V3Ag in Cmmm, No. 65 / LDA / V/N 13.5 Å3/atom
SrMg2SbBi in P3m1 / PET-OMAD-S (machine-learned potential) / V/N 30.4 Å3/atom
In4GaAl3As8 in P-4m2, No. 115 / PBEsol / V/N 25.3 Å3/atom
TiTaCr4 in F-43m, No. 216, +1% biaxial strain in the (110) plane / r2SCAN / V/N 13.6 Å3/atom